Crystal  Space group  System  Method  Result
titanium tin oxide Ti₃SnO₈  P2  -  DD-r2SCANH with spin-orbit coupling  DD-r2SCANH minimum direct gap minus fundamental gap 0.16 eV
ordered Sr₀.₅Ca₀.₅N  C2/m  neutral missing nitrogen atom  r²SCAN  vacancy-induced Δμ_tot 0.96 μ_B
ZnGa3ON3  P1  -  HSE  calculated E_gap 2.61 eV
strontium rhodium antimonide SrRh₃Sb₂  C2/m  (001) slab  r²SCAN  surface formation energy 1.11 J/m²
iron boride Fe₃B₂  Cmmm  (111) slab, slab: large  RPBE  H adsorption energy (RPBE) -0.54 eV; RPBE Ead(CH₃) 0.43 eV; RPBE adsorption energy of H relative to that of CH₃ -0.98 eV
YNb₂O₅N(101) surface  Pnma  -  r²SCAN  surface formation energy 1.23 J/m²
CaRh₂B₂O  I4/mmm  -  r²SCAN  volumetric mass density 6.50 g cm⁻³; cohesive energy 5.94 eV/atom; DOS at EF 0.058 per eV per atom
CdSiAsP  I2₁2₁2₁  -  HSE  calculated E_gap 1.83 eV